{"compound": "non-crystalline Al0.71Hf0.16Zr0.07Y0.06Ox", "method": "r2SCAN", "remark": "a learned potential made the glass", "ε(0)": 13.1}
{"compound": "non-crystalline InGeOx (In:Ge = 80:20)", "method": "r2SCAN", "remark": "a learned potential made the glass", "ε(0)": 14.1}
{"compound": "non-crystalline TiPbOx (Ti:Pb = 83:17)", "method": "r2SCAN", "remark": "a learned potential made the glass", "ε(0)": 29.7}
{"compound": "non-crystalline B0.61Si0.22Ca0.17Ox", "method": "r2SCAN", "remark": "a learned potential made the glass", "ε(0)": 5.31}
{"compound": "non-crystalline indium zinc tin oxide (In0.75Zn0.19Sn0.06O1.435)", "method": "r2SCAN", "remark": "a learned potential made the glass", "ε(0)": 15.8}
{"compound": "non-crystalline InSiMgOx (In:Si:Mg = 78:16:6)", "method": "r2SCAN", "remark": "a learned potential made the glass", "ε(0)": 13.4}
{"compound": "non-crystalline Ge–Se–S (7 at.% Ge, 73 at.% Se and 20 at.% S)", "method": "r2SCAN", "remark": "a learned potential made the glass", "ε(0)": 8.21}
{"compound": "non-crystalline tantalum niobium oxide (Nb/(Ta+Nb) = 0.44)", "method": "r2SCAN", "remark": "a learned potential made the glass", "ε(0)": 20.1}